| Crystal | Symmetry | System | Method | Aluminum-27 nuclear quadrupole coupling eQV_zz/h [MHz] | net spin within the atom's Voronoi cell [electrons] |
|---|---|---|---|---|---|
| alpha-Al₂O₃ | - | substitutional calcium impurity at the aluminum site next to a substitutional zinc impurity at the aluminum site, charge -1, spin 1/2, about C1 symmetry, nucleus: Al with 6 O at 1.85 to 1.98 Å, 1.85 Å from the atom with the most spin | DD-PBE0 on HSE06 geometries | -2.16 | -0.005 |
| wurtzite AlN | #186 | substitutional chromium impurity at the aluminum site, charge 0, spin 3/2, about Cs symmetry, nucleus: Al with 4 N at 1.88 to 1.89 Å, 3.05 Å from the atom with the most spin | DD-PBE0 on HSE06 geometries | 2.11 | 0.003 |